Calculated properties

With r²SCAN+rVV10, we obtain for Cs2TlTa6Cl18 [R-3] a barycentre of the filled part of the Ta 5d band referenced to the valence band edge E_v of -3.26 eV, a 3p orbital population per Cl atom (occupied states) of 5.4 and a barycentre of the filled part of the Cl 3p band referenced to the valence band edge E_v of -4.46 eV.
Calculations on Cu₂GaSbS₄ [Pmn2₁, orthorhombic] with r2SCAN yield a barycentre of the filled part of the Sb 5s band referenced to the valence band edge E_v of -8.66 eV, a 5p orbital population per Sb atom (occupied states) of 2.3, a 3p orbital population per S atom (occupied states) of 4.7 and a barycentre of the filled part of the S 3p band referenced to the valence band edge E_v of -3.92 eV.
Calculations on SrGeAs₂ [C2/c, monoclinic] with r²SCAN+rVV10 yield a barycentre of the filled part of the As 4p band referenced to the valence band edge E_v of -2.24 eV.
With r2SCAN, we obtain for CuInZrTe₂S [Cmcm, orthorhombic] a barycentre of the filled part of the Zr 4d band referenced to the valence band edge E_v of -3.15 eV, a 5s orbital population per Te atom (occupied states) of 1.8, a barycentre of the filled part of the Te 5s band referenced to the valence band edge E_v of -11.39 eV, a 5p orbital population per Te atom (occupied states) of 4.4, a barycentre of the filled part of the Te 5p band referenced to the valence band edge E_v of -2.87 eV and a 3p orbital population per S atom (occupied states) of 4.8.
With r²SCAN+rVV10, we obtain for Tl2Ag2TiS4 [P42/mcm] a barycentre of the filled part of the Ti 3d band referenced to the valence band edge E_v of -2.69 eV, a 3p orbital population per S atom (occupied states) of 4.7 and a barycentre of the filled part of the S 3p band referenced to the valence band edge E_v of -2.76 eV.
With r²SCAN+rVV10, we obtain for LiCuIn2Se4 [I-4] a barycentre of the filled part of the Se 4p band referenced to the valence band edge E_v of -2.95 eV.
With r²SCAN+rVV10, we obtain for LiBaCeSe₃ [Cmcm, orthorhombic] a barycentre of the filled part of the Se 4p band referenced to the valence band edge E_v of -2.83 eV.
With r²SCAN+rVV10, we obtain for Lu₃SCl₇ [P3m1, trigonal] a barycentre of the filled part of the Cl 3p band referenced to the valence band edge E_v of -2.08 eV.
Calculations on In₂VBr₅ [Fmm2, orthorhombic] with r²SCAN+U+rVV10 yield a barycentre of the filled part of the Br 4p band referenced to the valence band edge E_v of -2.50 eV.
With r²SCAN+rVV10, we obtain for Rb2Ge3P3 [C2/m] a barycentre of the filled part of the P 3p band referenced to the valence band edge E_v of -2.55 eV.
Calculations on CsYCdS₃ [Cmcm, orthorhombic] with r²SCAN+rVV10 yield a barycentre of the filled part of the S 3p band referenced to the valence band edge E_v of -1.51 eV.
With r²SCAN+rVV10, we obtain for LaAgSn2Te4 [P2/m] a barycentre of the filled part of the Sn 5s band referenced to the valence band edge E_v of -6.20 eV, a 5p orbital population per Sn atom (occupied states) of 1.9, a 5s orbital population per Te atom (occupied states) of 1.7, a barycentre of the filled part of the Te 5s band referenced to the valence band edge E_v of -11.36 eV, a 5p orbital population per Te atom (occupied states) of 4.5 and a barycentre of the filled part of the Te 5p band referenced to the valence band edge E_v of -2.80 eV.
Calculations on CsLaFeZr6Cl18 [P-31c] with r²SCAN+rVV10 yield a barycentre of the filled part of the Fe 3d band referenced to the valence band edge E_v of -1.53 eV, a 4d orbital population per Zr atom (occupied states) of 2.7, a 3p orbital population per Cl atom (occupied states) of 5.4 and a barycentre of the filled part of the Cl 3p band referenced to the valence band edge E_v of -4.03 eV.
With r2SCAN, we obtain for Ag2Sc2TiS6 [P-31m] a barycentre of the filled part of the S 3p band referenced to the valence band edge E_v of -2.91 eV.
With r2SCAN, we obtain for La₂CuS₄ [P2₁/c, monoclinic] a barycentre of the filled part of the S 3p band referenced to the valence band edge E_v of -2.86 eV.
Calculations on CsInP [C2/m, monoclinic] with r²SCAN+rVV10 yield a barycentre of the filled part of the P 3p band referenced to the valence band edge E_v of -2.17 eV.
Calculations on CrUSe₄ [P2/m, monoclinic] with r²SCAN+rVV10 yield a barycentre of the filled part of the Se 4p band referenced to the valence band edge E_v of -2.09 eV.
With r²SCAN+rVV10, we obtain for TiGeTe₆ [C2/m, monoclinic] a barycentre of the filled part of the Te 5s band referenced to the valence band edge E_v of -11.21 eV, a 5p orbital population per Te atom (occupied states) of 4.1 and a barycentre of the filled part of the Te 5p band referenced to the valence band edge E_v of -2.89 eV.
Calculations on Cs₃TlTe₄ [Immm, orthorhombic] with r²SCAN+rVV10 yield a barycentre of the filled part of the Te 5s band referenced to the valence band edge E_v of -10.37 eV, a 5p orbital population per Te atom (occupied states) of 4.6 and a barycentre of the filled part of the Te 5p band referenced to the valence band edge E_v of -1.63 eV.
Calculations on Tl3MnIn3Cl8 [R-3m] with r²SCAN+U+rVV10 yield a barycentre of the filled part of the In 5s band referenced to the valence band edge E_v of -2.31 eV, a 5p orbital population per In atom (occupied states) of 0.8, a 3p orbital population per Cl atom (occupied states) of 5.5 and a barycentre of the filled part of the Cl 3p band referenced to the valence band edge E_v of -3.00 eV.
Calculations on Gd₇CoI₁₂ [P1, triclinic] with r²SCAN+rVV10 yield a barycentre of the filled part of the I 5p band referenced to the valence band edge E_v of -4.29 eV.
With r²SCAN+rVV10, we obtain for GaICl [C2/m] a barycentre of the filled part of the Cl 3p band referenced to the valence band edge E_v of -2.30 eV.
With r²SCAN+rVV10, we obtain for Ba₂CaGa₂P₄ [C2/m, monoclinic] a barycentre of the filled part of the P 3p band referenced to the valence band edge E_v of -2.14 eV.
With r²SCAN+U, we obtain for MnIn2VCl6 [P-1] a barycentre of the filled part of the V 3d band referenced to the valence band edge E_v of -0.95 eV, a 3p orbital population per Cl atom (occupied states) of 5.6 and a barycentre of the filled part of the Cl 3p band referenced to the valence band edge E_v of -3.53 eV.
With r2SCAN, we obtain for KCu₂Sc₃Se₆ [C2/m, monoclinic] a barycentre of the filled part of the Se 4p band referenced to the valence band edge E_v of -2.94 eV.
With r²SCAN+rVV10, we obtain for Rb₃LiPu₂S₆ [C2/m, monoclinic] a barycentre of the filled part of the S 3p band referenced to the valence band edge E_v of -1.81 eV.
With r²SCAN+rVV10, we obtain for Cs2Li2NpSe4 [C2/m] a barycentre of the filled part of the Se 4p band referenced to the valence band edge E_v of -1.39 eV.
With r²SCAN+rVV10, we obtain for CsIn₂Br₃ [Pmc2₁, orthorhombic] a barycentre of the filled part of the Br 4p band referenced to the valence band edge E_v of -2.66 eV.
With r²SCAN+rVV10, we obtain for TlHS₄ [P1̄, triclinic] a barycentre of the filled part of the S 3p band referenced to the valence band edge E_v of -3.51 eV.
Calculations on CsIn₂VCl₆ [P2₁/c, monoclinic] with r²SCAN+U+rVV10 yield a barycentre of the filled part of the V 3d band referenced to the valence band edge E_v of -2.65 eV, a 3p orbital population per Cl atom (occupied states) of 5.5 and a barycentre of the filled part of the Cl 3p band referenced to the valence band edge E_v of -3.50 eV.
Calculations on KSrGeCl₅ [C2/c, monoclinic] with r²SCAN+rVV10 yield a barycentre of the filled part of the Cl 3p band referenced to the valence band edge E_v of -2.05 eV.
Calculations on Fr2MnTe2S6 [P-3c1] with r²SCAN+rVV10 yield a barycentre of the filled part of the S 3p band referenced to the valence band edge E_v of -2.64 eV.